First-principles data

Q: What does r2SCAN give for RbAcF4 [P4/mmm]?
A: The calculated spin-orbit-corrected direct band-gap energy is 7.07 eV.

Task: estimate the r²SCAN+rVV10 result for ScPuCl5 [C2/c].
Answer: Sc–Cl nearest-neighbor distance 2.42 Å and Pu–Cl nearest-neighbor distance 2.84 Å

Task: estimate the r²SCAN+rVV10 result for YInSe3 [R3m].
Answer: volume 28.8 Å3/atom

Task: estimate the r2SCAN result for Sn2O(SO4) [P-421c].
Answer: CBM effective mass 3.20 mₑ